Computed values

Formula & Space group & Case & Functional & Mean outward shift of the defect site's first shell of neighbours [Å] & Largest shift of a host atom [Å] \\
\hline
HfMnIr$_2$ & Fm-3m, #225 & $\mathrm{Mn_{Ir}}^{0}$ defect, 32 atoms per supercell & DFT-r2SCAN & 0.032 & 0.043 \\
Y5PdCu4 & P4/mmm & neutral Pd-on-Cu antisite (site 2 of 2), 40-atom cell & DFT-r2SCAN & -0.001 & 0.027 \\
ScCoP & Pnma, #62 & $\mathrm{V_{Sc}}^{0}$ defect, 24 atoms per supercell & DFT-r2SCAN & -0.028 & 0.142 \\
Pd$_5$SnSe & P4/mmm, #123 & $\mathrm{V_{Pd}}^{0}$ defect (11-fold site), 28 atoms per supercell & DFT-r2SCAN & -0.019 & 0.128 \\
Tl$_2$CdGeSe$_4$ & I-42m, #121 & $\mathrm{Ge_{Se}}^{0}$ defect, 32 atoms per supercell & DFT-r2SCAN & -0.068 & 0.416 \\
YRh$_4$CuGa$_2$ & P4/mmm, #123 & $\mathrm{Rh_{Ga}}^{0}$ defect (8-fold site), 32 atoms per supercell & DFT-r2SCAN & 0.035 & 0.040 \\
Na$_2$LiScCl$_6$ & R3, #146 & $\mathrm{V_{Na}}^{0}$ defect (site 2 of 2), 40 atoms per supercell & DFT-r2SCAN & 0.038 & 0.101 \\
TiGe$_3$O$_8$ & P2/m, #10 & $\mathrm{V_{O}}^{0}$ defect (site 4 of 4), 48 atoms per supercell & DFT-r2SCAN & -0.130 & 0.644 \\
HfNi$_3$Ge$_2$ & P6$_3$/mmc, #194 & $\mathrm{V_{Hf}}^{0}$ defect, 36 atoms per supercell & DFT-r2SCAN & -0.033 & 0.168 \\
Mg4Ni5Sn6 & Cm & neutral Mg vacancy (site 3 of 4), 45-atom cell & DFT-r2SCAN & -0.056 & 0.057 \\
YScTl$_2$Te$_4$ & P2/m, #10 & $\mathrm{V_{Y}}^{0}$ defect, 32 atoms per supercell & DFT-r2SCAN & -0.020 & 0.218 \\
Ba$_2$PbB$_6$O$_{12}$ & R-3, #148 & $\mathrm{Pb_{Ba}}^{0}$ defect, 42 atoms per supercell & DFT-HSE06 & -0.051 & 0.164 \\
K$_2$MnI$_5$ & I4mm, #107 & $\mathrm{V_{Mn}}^{0}$ defect, 32 atoms per supercell & DFT-r2SCAN & 0.133 & 1.312 \\
AgIn$_3$As$_2$S$_2$ & P-4m2, #115 & $\mathrm{V_{S}}^{0}$ defect, 32 atoms per supercell & DFT-r2SCAN & -0.598 & 0.878 \\
Mo$_2$CoAl$_9$ & P1, #1 & $\mathrm{V_{Al}}^{0}$ defect (site 2 of 5), 36 atoms per supercell & DFT-r2SCAN & -0.045 & 0.177 \\
NaSr2InBr6 & R3 & neutral Br vacancy (site 1 of 2), 30-atom cell & DFT-r2SCAN & -0.117 & 0.665 \\
ordered CoGe$_{0.625}$Si$_{0.375}$ & R3, #146 & $\mathrm{Si_{Ge}}^{0}$ defect (site 3 of 3), 32 atoms per supercell & DFT-r2SCAN & -0.028 & 0.042 \\
In$_3$Ga$_3$Se$_5$Te & P3m1, #156 & $\mathrm{In_{Ga}}^{0}$ defect (site 2 of 3), 48 atoms per supercell & r2SCAN+D3(BJ) & 0.133 & 0.150 \\
Mg$_8$LaZn$_4$ & I4/mmm, #139 & $\mathrm{Zn_{La}}^{0}$ defect, 52 atoms per supercell & DFT-r2SCAN & -0.009 & 0.206 \\
ordered Sn$_{0.5}$Ge$_{0.5}$S$_{0.25}$Te$_{0.75}$ & R3m, #160 & $\mathrm{V_{Sn}}^{0}$ defect (3-fold site), 32 atoms per supercell & DFT-r2SCAN & 0.333 & 0.499 \\
Pb$_6$SnS$_3$Se$_4$ & P1, #1 & $\mathrm{Se_{S}}^{0}$ defect (next to 4 Pb and 2 Sn), 28 atoms per supercell & DFT-PBEsol & 0.057 & 0.073 \\
InSbGeTe4 & R3m & neutral Ge vacancy, 28-atom cell & r2SCAN+rVV10 & -0.035 & 0.356 \\
Hf$_2$SnSSe$_5$ & P3m1, #156 & $\mathrm{V_{Se}}^{0}$ defect (site 3 of 5), 36 atoms per supercell & r2SCAN+D3(BJ) & 0.017 & 0.596 \\
ordered Cd$_{0.5}$Zn$_{0.5}$Te & R3m, #160 & $\mathrm{Cd_{Te}}^{0}$ defect (next to 3 Cd and 1 Zn), -3% biaxial strain in the (0001) plane (cubic {111}), 28-atom supercell & DFT-PBEsol & -0.196 & 0.680 \\